DFT results

r2SCAN meta-GGA predicts that Ba2CuTi2F14 (C2/c) has a magnetization of 0.042 T.